First-principles data

Within AM05, the (11-20) surface of K5Cl3Br2 [R-3m] (4.5 Å film) is found to have an electron affinity (EA) of 0.54 eV.
The (100) face of tetragonal Sr2TiSnO6 [#87] (11.3 Å film) was studied in PBE, where its electron affinity (EA) equals 3.57 eV.
Within WC, the (001) face of monoclinic AgAsO2 [#5] (6.3 Å film) is found to have an electron affinity (EA) of 2.92 eV.
The (11-20) surface of MgSiN2 [R3m] (9.2 Å film) was studied in r2SCAN, where its electron affinity (EA) equals 2.88 eV.
The (110) face of orthorhombic ordered Sn0.5Si0.5O2 [#20] (5.3 Å film) was studied in PBE, where its electron affinity (EA) equals 5.57 eV.
Within vdW-DF, a 2D slab of rhombohedral GeBiSbTe4 [#160] (1 layer) (remark: doubtful) is found to have an electron affinity (EA) of 4.63 eV.
A sheet of GeSb2Te4 [R3m] (2 layers) was studied in vdW-DF2 (remark: doubtful), where its electron affinity (EA) equals 4.20 eV.
Within LDA, a sheet of In2SeS [R3m] (3 layers) (remark: doubtful) is found to have an electron affinity (EA) of 5.02 eV.
A sheet of Sb2SSeTe [R3m] (1 layer) was studied in r2SCAN+D4 (remark: doubtful), where its electron affinity (EA) equals 4.47 eV.
Within PBEsol, the (010) face of monoclinic TaNbO5 [#11] (9.6 Å film) is found to have an electron affinity (EA) of 4.12 eV.
The (11-20) face of 2H-zinc(II) selenide (7.9 Å film) was studied in PBE, where its electron affinity (EA) equals 3.62 eV. Experimentally, ZnSe (cubic, F-43m) has an electron affinity of 4.09 eV.
Within PBE, the (11-20) face of trigonal ordered KPbP0.5Sb0.5 [#156] (8.9 Å film) is found to have an electron affinity (EA) of 3.16 eV.